Simulation summary

- interstitial hydrogen near the interfaces of a Hf0.5Zr0.5O2/SiO2 bilayer dielectric on Si(001), 2.8 Å into the amorphous SiO2 from interface 3, the second interface of SiO2 with Hf0.5Zr0.5O2, bonded to 1 O at charge +1, bonded to 1 Hf at charge -1: HSE06 (remark: one site in one model; this method missed its lab check; includes rebonding) mass-weighted displacement ΔQ between the charge states (+1/-1) 8.2 amu^½ Å
- gaseous GeCl4(OH2): PBE0-D3(BJ) shortest Ge-Cl distance (centre to ligand) 2.105 Å, longest Ge-Cl distance (centre to ligand) 2.119 Å, Ge-O distance (centre to ligand) 3.357 Å, intrinsic atomic orbital charge on the central Ge 1.04 e, Bader charge on the central Ge 2.00 e
- amorphous InGaZnO4 (cooled at 270 K/ps), hydroxyl's O at interstitial H (charge +1): r²SCAN with half a core hole (remark: such values missed their lab check; a learned potential made the glass; some sites include a lasting rearrangement of the glass) onset of the O K-edge absorption (where the cross-section reaches 0.25 Mb, with 1 eV broadening, calibrated to ZnO's measured peak, mean over 16 sites) 533.62 eV, onset of the O K-edge absorption (where the cross-section reaches 0.25 Mb, with 1 eV broadening, calibrated to ZnO's measured peak, lowest of 16 sites) 532.63 eV, onset of the O K-edge absorption (where the cross-section reaches 0.25 Mb, with 1 eV broadening, calibrated to ZnO's measured peak, highest of 16 sites) 534.50 eV, scatter (1σ) of the onset of the O K-edge absorption (over 16 sites) 0.49 eV, onset of the O K-edge absorption (where the cross-section reaches 0.25 Mb, with 1 eV broadening, calibrated to ZnO's measured peak, mean over the 3 sites where it's bonded to 2 In and 1 Zn) 533.30 eV, onset of the O K-edge absorption (where the cross-section reaches 0.25 Mb, with 1 eV broadening, calibrated to ZnO's measured peak, mean over the 3 sites where it's bonded to 1 In and 1 Ga) 533.72 eV
- clean (-111)-oriented slab of monoclinic ZrO2, reaction Zr* + 2 BBr3(g) → [2 B in Zr's place, with 2 Br adsorbed]* + ZrBr4(g) at a top Zr atom (originally bonded to 6 O), in-plane supercell area: 1.33 nm2: HSE06-D3(BJ)//r²SCAN+rVV10 (remark: not checked against measurements) reaction energy of the conversion -5.85 eV
- SiH3SiH* → SiH3* + SiH* on Si-terminated PtSi(011) (b < a < c): harmonic transition-state theory on RPBE//rev-vdW-DF2 log10 of the forward rate constant in s⁻¹ (200 °C) 9.2, log10 of the forward rate constant in s⁻¹ (300 °C) 9.8, log10 of the forward rate constant in s⁻¹ (400 °C) 10.2, log10 of the backward rate constant in s⁻¹ (300 °C, per site at unit coverages) 5.4
- amorphous In-Ga-Zn oxide (In:Ga:Zn = 1:2:1), O atom (bonded to 2 In and 2 Zn; 3.38 Å from the defect) at an O vacancy (charge +2; the missing O was bonded to 2 In and 1 Ga; nearest metals Ga at 2.0 Å, In at 2.0 Å, In at 2.9 Å, In at 3.4 Å and Ga at 3.5 Å): r²SCAN (remark: such values missed their lab check; a learned potential made the glass; includes a lasting rearrangement of the glass) quadrupole coupling C_Q of ¹⁷O -2.50 MHz, field-gradient asymmetry η 0.71
- Ta(N(CH3)2)(NH2)(ad) → Ta(NH2)(ad) + N(CH3)2(ad) (ε-TaN(10-11) slab, N termination): RPBE//rev-vdW-DF2 (remark: this method puts whole depositions too far uphill) reaction energy (each species adsorbed separately) 0.12 eV
- one tin atom on an unsupported, defect-free monolayer of 1T-HfSe2, adsorption minimum, periodically repeated 48-atom sheet: r²SCAN+rVV10 (remark: the spin state depends on the k-mesh) highest filled level relative to the vacuum (on the atom's side) -4.62 eV, lowest empty level relative to the vacuum (on the atom's side) -4.55 eV
- XeF2 on the 2×1 reconstructed Si(100) surface terminated by one Cl per dimer atom, non-dissociative adsorption, θ = 0.85 nm⁻²: rev-vdW-DF2//r²SCAN+rVV10 (remark: not checked against measurements; at best metastable, as a reacted form is lower in r2SCAN+rVV10) adsorption energy (negative if bound) -0.19 eV
- one added water molecule (whole or as two hydroxyls) in amorphous Ga-Zn oxide (Ga:Zn = 1:5), mean of void-adjacent sites: DD-PBE0 (remark: a learned potential made the glass; not checked against measurements, and a related check on crystals missed) energy as two hydroxyls less that as the whole molecule -0.74 eV
- NiSi (nickel monosilicide) [No. 62], In replacing Ni, element-rich limits at μi = μi(pure element) or where a vacancy formation energy reaches zero, other compounds neglected: PBEsol on r²SCAN geometries (remark: not checked against measurements) solution energy (Ni-rich, In from bulk In) 3.98 eV, solution energy (Si-rich, In from bulk In) 2.80 eV
- F-on-O substitution in a metal-insulator-metal stack (monoclinic HfO2(010), W(110) electrodes, 5.6 added O/nm²), site in the monoclinic-phase HfO2 film with 3 Hf bonds, 9.9 Å from the electrode's outermost plane at interface 1, 9.4×10¹³ cm⁻²: r²SCAN (remark: one site in one model) charge state at the electrode's Fermi level 1 e, number of Bader electrons that the electrode gains from the defect 0.39, Bader charge of the F atom -0.81 e, length of the F atom's shortest bond, to Hf 2.15 Å